Simulation summary

Task: estimate the LAK on r²SCAN geometries result for a Ga atom (bonded to 5 O; 3.00 Å from the defect) at interstitial H (charge -1; as H on metal; nearest metals Zn at 1.7 Å, In at 2.1 Å, Zn at 2.9 Å, Ga at 3.0 Å and In at 3.2 Å) in amorphous InGaZnO4 (a-InGaZnO4) (remark: such values missed their lab check; a learned potential made the glass; usually not the lowest form at this charge; includes a lasting rearrangement of the glass).
Answer: quadrupole coupling C_Q of ⁷¹Ga 7.8 MHz